Computed values

Calculations on As<sub>2</sub>TiZr (space group P6<sub>3</sub>mc) with GGA-PBEsol yield a DOS within ~0.2 eV of E<sub>F</sub> of 0.370 states/eV per atom, a G<sub>Hill</sub> of 73.82 GPa, a VRH-averaged elastic modulus E of 186.1 GPa, an elastic stiffness c11 of 190.6 GPa, an elastic stiffness c12 of 87.36 GPa and an elastic stiffness c13 of 99.39 GPa.
With HSE, we obtain for the (100) surface of β-PtO2 (space group Pnnm) (8.9 Å film) (remark: doubtful: it includes the strain energy of another functional's geometry) a surface energy σ of 2.14 J m⁻².
Calculations on PtRh<sub>2</sub> (space group P-3m1) with r2SCAN+SOC yield a mean atomic volume of 14.3 A^3/atom.
With LDA, we obtain for a manganese-on-iron substitution (MnFe) (12-fold site) in Fe<sub>5</sub>GaP (space group P4/mmm) (1 in every 20 substituted) (remark: doubtful: it includes the strain energy of another functional's geometry) a ΔE<sub>sub</sub> of 0.23 eV.
Calculations on substitutional arsenic (AsRu) in ruthenium (Ru) (1 in every 36 substituted) with HSEsol yield a DOS within ~0.4 eV of E<sub>F</sub> of 0.610 states/eV per atom.
Calculations on neutral aluminum on the phosphorus site (AlP) in B8 aluminum phosphide (supercell of 72 atoms) with r²SCAN yield a DOS within ~0.4 eV of E<sub>F</sub> of 0.121 states/eV per atom.
With PET-OMat-S (machine-learned potential), we obtain for As<sub>2</sub>BiLu<sub>2</sub>SbY<sub>2</sub> (space group P2/m) a K<sub>0</sub> of 66 GPa.
With GGA-PBEsol, we obtain for a Fe<sub>4</sub>Pd<sub>2</sub>Pt<sub>3</sub>(0 0 1) slab (space group C2/m) (film thickness 7.7 Å) an electron work function of 4.95 eV.
With HSE, we obtain for a neutral vacancy on the silicon sublattice (VSi) (site 7 of 10) in GeSi<sub>10</sub>Sn<sub>3</sub> (space group R3m) (supercell of 42 atoms) a calculated energy gap between occupied and unoccupied states of 0.000 eV, a total magnetization of the cell of 0.000 Bohr magnetons and a maximum site-projected spin moment of 0.016 Bohr magnetons.
Calculations on the (11-20) surface of WTi2SiC4 (space group P3m1) (4.8 Å film) with LDA (remark: doubtful: it includes the strain energy of another functional's geometry) yield a surface energy σ of 2.29 J m⁻².
With HSE, we obtain for a cadmium-on-calcium substitution (CdCa) in CaGe<sub>2</sub>O<sub>5</sub> (space group Pbam) (1 in every 4 substituted) a calculated largest gap near E<sub>F</sub> of 4.556 eV and a calculated energy gap between occupied and unoccupied states of 4.556 eV.
Calculations on BaSrPd2P2 (space group P-3m1) with MACE-MPA-0 (machine-learned potential) (remark: without LO-TO splitting) yield a maximum zone-center phonon frequency (no LO-TO splitting) of 215 cm⁻¹.
With LDA, we obtain for GeS<sub>2</sub>SeSnTe (space group P1) (remark: doubtful: it includes the strain energy of another functional's geometry) a formation energy per atom of -0.24 eV/atom.
With GGA-PBEsol, we obtain for a (11-20) film of CoFeMn<sub>2</sub> (thickness ≈ 7 Å, Ti substituted for the outermost Mn) (remark: doubtful) a DOS within ~0.2 eV of E<sub>F</sub> of 1.337 states/eV per atom, a degree of spin polarisation around E<sub>F</sub> of -2.87 % and a maximum site-projected spin moment of 2.653 Bohr magnetons.
With GGA-PBEsol, we obtain for Ca3Cu2Al7 (space group C2/m) a lattice constant a of 9.590 Å, a lattice constant b of 5.536 Å and a lattice constant c of 9.081 Å.
With r²SCAN, we obtain for Al<sub>3</sub>B<sub>8</sub>Ga (space group Fmmm) a mean atomic volume of 8.7 A^3/atom.
Calculations on a (100) film of YTe2 (about 11 Å thick) with HSEsol (remark: doubtful) yield a DOS within ~0.2 eV of E<sub>F</sub> of 0.297 states/eV per atom.
Calculations on P substituting for Te in Y2Se2Te (space group Immm) (1 in 7) with GW (G₀W₀@r2SCAN) yield a calculated energy gap between occupied and unoccupied states of 1.343 eV.
Calculations on a carbon-on-nitrogen substitution (CN) (site 1 of 4) in N<sub>7</sub>Ti<sub>6</sub>Zr (space group I4/mmm) (14.3% C doping) with r2SCAN+SOC yield a DOS within ~0.4 eV of E<sub>F</sub> of 0.375 states/eV per atom.
Calculations on a sheet of MnSe<sub>4</sub>Sn (space group P2/m) (1L nanosheet) with LDA yield a DOS within ~0.2 eV of E<sub>F</sub> of 0.292 states/eV per atom, a degree of spin polarisation around E<sub>F</sub> of -9.35 % and a maximum site-projected spin moment of 2.885 Bohr magnetons.
With SevenNet-0 (machine-learned potential), we obtain for a niobium-on-iron substitution (NbFe) in CsCl-type iron monoaluminide (1 in every 16 substituted) a ΔE<sub>sub</sub> of 0.67 eV.
With r2SCAN+D3(BJ), we obtain for a neutral oxygen self-interstitial (O<sub>i</sub>) in stishovite (silica) (space group P4<sub>2</sub>/mnm) (24-atom host supercell, O-rich regime) (remark: doubtful: it includes the strain energy of another functional's geometry) an energy of formation of 5.74 eV.
With r²SCAN, we obtain for Sb substituting for S (site 3 of 3) in MgCdSSe (space group P3m1) (1 in 9) a calculated energy gap between occupied and unoccupied states of 0.320 eV.
With r²SCAN, we obtain for neutral oxygen at an interstitial site (O<sub>i</sub>) in Bi<sub>2</sub>La<sub>7</sub>N<sub>2</sub>Sb (space group I4/mmm) (supercell of 24 atoms) a DOS within ~0.4 eV of E<sub>F</sub> of 0.641 states/eV per atom.